amorphous InGaZnO4 (a-InGaZnO4), O atom (of a hydroxyl; neighbours In at 2.12 Å (which has 6 O), In at 2.12 Å (6 O); H at 0.963 Å; 0.96 Å from the defect) at an O vacancy holding two H (charge +2; as one H on metal and a hydroxyl; the missing O was bonded to 2 Ga and 1 Zn; nearest metals Ga at 1.8 Å, Ga at 1.9 Å, Zn at 2.5 Å, Zn at 3.9 Å and Ga at 3.9 Å); r2SCAN meta-GGA (remark: not checked against measurements; a learned potential made the glass; without the cell's charged background, about 0.2 eV higher per unit of positive charge; with the core hole its sign may differ); O 1s XPS binding energy shift (initial-state approximation) referenced to the mean of all O sites in the defect-free film: -0.11 eV; O 1s BE shift (initial state only, same atom, defective minus pristine): 0.68 eV